Simulation summary

Task: estimate the r2SCAN+rVV10 result for Co on Ge's site in Ge4Se3S (P-1) (an ordered alloy, on the 2i site with 1 S + 2 Se neighbours at a mean 2.53 Å).
Answer: unpaired electrons (charge 0) 3, unpaired electrons (charge -1) 2, local moment on the Co atom (charge 0, in its PAW sphere) 2.37 μB and local moment on the Co atom (charge -1, in its PAW sphere) 1.83 μB

Task: estimate the r2SCAN result for interstitial N in Zn2SnO4 (P4122) (remark: the spin is unsure; a lower state may be missing).
Answer: unpaired electrons (charge +3) 0.0, unpaired electrons (charge +2) 1, unpaired electrons (charge +1) 2, unpaired electrons (charge 0) 1, unpaired electrons (charge -1) 0.0 and local moment on the N atom (charge +2, in its PAW sphere) 0.52 μB

Q: What does r2SCAN give for Ba on Ga's site in luzonite Ga3AlAs4 (P-43m) (an ordered alloy)?
A: The unpaired electrons (charge +1) is 0.0, the unpaired electrons (charge 0) is 1, the unpaired electrons (charge -1) is 0.0 and the local moment on the Ba atom (charge 0, in its PAW sphere) is 0.03 μB.

Q: What does r2SCAN+rVV10 give for Zn-site Mn ($\mathrm{Mn_{Zn}}$) in MgZnSe$_{2}$ (P-4m2, no. 115) (ordered alloy)?
A: The unpaired electrons (charge +1) is 4, the unpaired electrons (charge 0) is 5, the local moment on the Mn atom (charge +1, in its PAW sphere) is 4.13 μB and the local moment on the Mn atom (charge 0, in its PAW sphere) is 4.39 μB.

Q: What does r2SCAN give for a Ta interstitial ($\mathrm{Ta_{i}}$) in HZO (P-1, no. 2) (ordered alloy) (remark: the spin is unsure; a lower state may be missing)?
A: The unpaired electrons (charge 0) is 1 and the unpaired electrons (charge -1) is 0.0.

Task: estimate the r2SCAN result for In-site Ba ($\mathrm{Ba_{In}}$) in InAl$_{3}$As$_{4}$ (P-43m, no. 215) (ordered alloy).
Answer: unpaired electrons (charge +1) 0.0, unpaired electrons (charge 0) 1 and unpaired electrons (charge -1) 0.0

Task: estimate the r2SCAN result for an Au interstitial ($\mathrm{Au_{i}}$) in Al$_{8}$SbAs$_{7}$ (F-43m, no. 216) (ordered alloy) (remark: a lower state may be missing).
Answer: unpaired electrons (charge +1) 0.0, unpaired electrons (charge 0) 1 and unpaired electrons (charge -1) 0.0

Q: What does r2SCAN give for a N interstitial ($\mathrm{N_{i}}$) in hafnon (hafnium silicate) (remark: the spin is unsure; a lower state may be missing)?
A: The unpaired electrons (charge +5) is 0.0, the unpaired electrons (charge +4) is 1, the unpaired electrons (charge +3) is 0.0, the unpaired electrons (charge +1) is 0.0, the unpaired electrons (charge 0) is 1 and the unpaired electrons (charge -1) is 0.0.

Q: What does r2SCAN give for Fe on Mg's site in MgZnO2 (Pmc21) (an ordered alloy)?
A: The unpaired electrons (charge +1) is 5, the unpaired electrons (charge 0) is 4, the local moment on the Fe atom (charge +1, in its PAW sphere) is 4.02 μB and the local moment on the Fe atom (charge 0, in its PAW sphere) is 3.55 μB.

Q: What does r2SCAN+rVV10 give for Mo-site Sc ($\mathrm{Sc_{Mo}}$) in 2H-molybdenum diselenide (remark: the spin is unsure)?
A: The unpaired electrons (charge -2) is 1, the unpaired electrons (charge -3) is 0.0 and the local moment on the Sc atom (charge -2, in its PAW sphere) is 0.06 μB.

Q: What does r2SCAN give for Sc on Si's site in zinc-blende GeSi (F-43m) (remark: a lower state may be missing)?
A: The unpaired electrons (charge 0) is 1 and the unpaired electrons (charge -1) is 0.0.

Task: estimate the r2SCAN+rVV10 result for a Ti interstitial ($\mathrm{Ti_{i}}$) in 2H-molybdenum ditelluride (P6$_{3}$/mmc, no. 194) (remark: the spin is unsure; a lower state may be missing).
Answer: unpaired electrons (charge +2) 2, unpaired electrons (charge 0) 0.0, unpaired electrons (charge -1) 1, unpaired electrons (charge -2) 0.0, local moment on the Ti atom (charge +2, in its PAW sphere) 1.50 μB and local moment on the Ti atom (charge -1, in its PAW sphere) 0.14 μB

Task: estimate the r2SCAN result for Al-site Zr ($\mathrm{Zr_{Al}}$) in InAlP$_{2}$ (P-4m2, no. 115) (remark: the spin is unsure).
Answer: unpaired electrons (charge +1) 0.0, unpaired electrons (charge 0) 1, unpaired electrons (charge -1) 2 and local moment on the Zr atom (charge -1, in its PAW sphere) 0.93 μB

Task: estimate the r2SCAN result for Sc on Zn's site in zinc-blende ZnSe (F-43m).
Answer: unpaired electrons (charge +1) 0.0 and unpaired electrons (charge 0) 1

Q: What does r2SCAN+rVV10 give for Cd-site Ti ($\mathrm{Ti_{Cd}}$) in Mg$_{3}$CdTe$_{4}$ (P-43m, no. 215) (ordered alloy) (remark: the spin is unsure)?
A: The unpaired electrons (charge +2) is 0.0, the unpaired electrons (charge +1) is 1, the unpaired electrons (charge 0) is 2, the local moment on the Ti atom (charge +1, in its PAW sphere) is 0.96 μB and the local moment on the Ti atom (charge 0, in its PAW sphere) is 1.65 μB.

Task: estimate the r2SCAN result for K on Zn's site in MgZn7Se8 (F-43m) (an ordered alloy, on the 4b site with 4 Se neighbours at a mean 2.47 Å).
Answer: unpaired electrons (charge 0) 1 and unpaired electrons (charge -1) 0.0

Task: estimate the r2SCAN result for N-site Si ($\mathrm{Si_{N}}$) in wurtzite gallium nitride (P6$_{3}$mc, no. 186) (remark: the spin is unsure).
Answer: unpaired electrons (charge +3) 0.0

Task: estimate the r2SCAN+rVV10 result for Si on S's site in Ge4SeS3 (P-1) (an ordered alloy, on the 2i site with 3 Ge neighbours at a mean 2.44 Å).
Answer: unpaired electrons (charge +4) 0.0, unpaired electrons (charge +2) 0.0, unpaired electrons (charge 0) 0.0, unpaired electrons (charge -1) 1, unpaired electrons (charge -2) 0.0 and local moment on the Si atom (charge -1, in its PAW sphere) 0.09 μB

Q: What does r2SCAN give for Ga-site Cd ($\mathrm{Cd_{Ga}}$) in zinc-blende gallium phosphide?
A: The unpaired electrons (charge 0) is 1, the unpaired electrons (charge -1) is 0.0 and the local moment on the Cd atom (charge 0, in its PAW sphere) is 0.03 μB.

Task: estimate the r2SCAN result for C-site In ($\mathrm{In_{C}}$) in silicon carbodiimide nitride (Aea2, no. 41).
Answer: unpaired electrons (charge +2) 1, unpaired electrons (charge +1) 0.0, unpaired electrons (charge 0) 1, unpaired electrons (charge -1) 0.0, unpaired electrons (charge -2) 1 and unpaired electrons (charge -3) 0.0

Q: What does r2SCAN give for a Si interstitial ($\mathrm{Si_{i}}$) in GaAl$_{3}$P$_{4}$ (P-43m, no. 215) (ordered alloy) (remark: the spin is unsure; a lower state may be missing)?
A: The unpaired electrons (charge +2) is 0.0, the unpaired electrons (charge 0) is 0.0, the unpaired electrons (charge -1) is 1 and the local moment on the Si atom (charge -1, in its PAW sphere) is 0.01 μB.

Task: estimate the r2SCAN+rVV10 result for a Pt interstitial ($\mathrm{Pt_{i}}$) in alpha-bismuth selenide (remark: the spin is unsure; a lower state may be missing).
Answer: unpaired electrons (charge +4) 0.0, unpaired electrons (charge +3) 1, unpaired electrons (charge 0) 0.0 and local moment on the Pt atom (charge +3, in its PAW sphere) 0.30 μB